Calculated properties

When Ca3Cr2H12 (No. 164) is calculated with r2SCAN meta-GGA, the electron effective mass mn* (density of states) is 6.9 mₑ, the effective density of states for electrons at T = 300 K is 4.6e+20 cm^-3, the energy separation to the next conduction band of the same spin is 0.02 eV, the hole effective mass mh* is 17 mₑ, the valence band DOS mass is 17 mₑ and the 300 K effective density of valence-band states NV is 1.7e+21 cm^-3.